Computed values

K2AgTaTe4 (Fddd)
functional: r2SCAN+rVV10
theoretical Eg: 1.58 eV

CeZr7O16 (P1)
functional: r2SCAN meta-GGA
DOS effective mass md* of the conduction band: 33 mₑ
conduction band effective density of states Nc at 300 K: 4.9e+21 cm^-3
energy separation to the next conduction band: 0.09 eV
hole effective mass mp*: 2.8 mₑ
DOS effective mass m*_DOS (holes): 6.4 mₑ
effective density of states at the valence band edge at 300 K: 4.1e+20 cm^-3

EuCl3·6H2O (P2/c)
functional: r2SCAN+rVV10 shifted to the HSE06 gap
n∞: 1.58
electronic part of the relative permittivity (εel): 2.51
589 nm refractive index: 1.61
static electronic birefringence: 0.029
birefringence at 589 nm: 0.045
νd: 18
expt.: refractive index = 1.5784 (monoclinic, single crystal, at 589.3 nm, middle principal value, immersion)

CdTcO4 (C2/c)
functional: r2SCAN meta-GGA
Weiss constant θ: -160 K

RbOsCl2F6 (Pmmn)
functional: r2SCAN+rVV10 shifted to the HSE06 gap
threshold energy for direct absorption of 1 per micrometer: 3.81 eV
theoretical blueshift of the absorption onset from the bandgap: 0.18 eV
threshold energy for direct absorption of 10 per micrometer: 6.44 eV
α_direct at λ = 589 nm: 0.00 per μm
η_max of an ideal 0.5 μm thick solar cell (direct transitions only): 0.3 %

Ti4SiB (P4/mcc)
functional: r2SCAN meta-GGA
average Ti Bader charge: 0.86 e
average Si Bader charge: -1.59 e
average B Bader charge: -1.85 e

Sr3Fe2O5 (Cmmm)
functional: r2SCAN+U
average Sr Bader charge: 1.56 e
average Fe Bader charge: 1.23 e
average O Bader charge: -1.43 e

RbTlZn2Cl8 (P-1)
functional: r2SCAN+rVV10
theoretical direct band gap: 2.76 eV
theoretical band gap including spin-orbit coupling: 2.69 eV

Rb4MnBr6 (R-3c)
functional: r2SCAN+U+rVV10
Mn–Br nearest-neighbor distance: 2.74 Å
Rb–Br nearest-neighbor distance: 3.33 Å

NaNpCl5 (C2/c)
functional: r2SCAN+U
theoretical Eg: 2.08 eV

LiLa2Ge4Si2 (Cmmm)
functional: r2SCAN meta-GGA
real part of the relative permittivity at 633 nm: -5.3
imaginary part of the relative permittivity at 633 nm: 16

Pd8ZnP2 (C2/m)
functional: r2SCAN meta-GGA
E_f: -0.48 eV/atom

Gd10Si8O3 (P6/mmm)
functional: r2SCAN meta-GGA
electric field gradient (EFG) Vzz at oxygen nuclei: -6.86 ×10²¹ V/m²
electric field gradient asymmetry η at the oxygen nucleus: 0.07
magnitude of CQ(O): 4.24 MHz
highest zero-field quadrupole resonance frequency of the O nuclei: 1.27 MHz

MgCo6Ga5 (Immm)
functional: r2SCAN meta-GGA
bulk elastic modulus: 148 GPa

Y4Te3Se (Cmmm)
functional: r2SCAN+rVV10
interband contribution to ε2 at 0.5 eV: 25
interband contribution to ε2 at 0.75 eV: 30
interband contribution to ε2 at 1 eV: 29
interband contribution to ε2 at 1.25 eV: 16
interband contribution to ε2 at 1.5 eV: 11
interband contribution to ε2 at 2 eV: 6.1

KPuP2S7 (P21/c)
functional: r2SCAN meta-GGA
K 3p orbital occupancy per atom: 6.0
band center ε_3p − E_VBM of occupied K states: -13.88 eV
Pu 6d orbital occupancy per atom: 1.9
Pu 5f orbital occupancy per atom: 5.3
band center ε_5f − E_VBM of occupied Pu states: -0.66 eV
P 3p orbital occupancy per atom: 2.8

C10H20Br2GeS4 (P2/c)
functional: r2SCAN with spin–orbit coupling
magnitude of the valence-band spin splitting: 0.00 meV
valence-band spin-splitting strength αv: 0.00 eV Å
conduction-band spin splitting: 0.00 meV
conduction band spin splitting parameter αc: 0.00 eV Å

CaIn2S4 (P4_122)
functional: r2SCAN shifted to the HSE06 gap
n(E ⊥ c) at 589 nm: 2.68
c-axis refractive index at 589 nm: 2.65

NbNiPd2 (Pmmn)
functional: r2SCAN meta-GGA
unscreened free-electron (Drude) plasma energy: 3.75 eV
minimum unscreened plasma energy over polarizations: 3.18 eV
lowest bulk plasmon energy: 9.51 eV
total solar absorptance of an opaque surface: 41 %
visible light transmittance of a 10 nm film: 12 %
spectral extent of optical hyperbolicity: 0.00 eV

Sr3CaSb2 (Immm)
functional: r2SCAN+rVV10
reflectivity (450 nm): 42 %
reflectivity (550 nm): 31 %
reflectivity (633 nm): 27 %
reflectivity (650 nm): 26 %

Y2CoAuC (P4/mmm)
functional: r2SCAN meta-GGA
remark: metallic, and in good metals electrons carry most of the heat
ratio of bulk modulus to shear modulus: 1.99
longitudinal acoustic velocity: 4.86 km s⁻¹
vt: 2.67 km s⁻¹
average elastic wave velocity vm: 2.97 km s⁻¹
Debye temperature θD: 337 K
κ_min: 0.82 W/(m·K)

SrGa2SnO6 (R-3)
functional: r2SCAN meta-GGA
cell volume per atom: 13.9 A^3/atom

C24H30N2O6 (P1)
functional: r2SCAN+rVV10
convex hull distance ΔE_hull: 188 meV atom⁻¹
E_coh: 4.78 eV/atom
ρ: 1.34 g/cm3

La3Np2O10 (P-1)
functional: r2SCAN+U
Np–O nearest-neighbor distance: 2.02 Å
La–O nearest-neighbor distance: 2.34 Å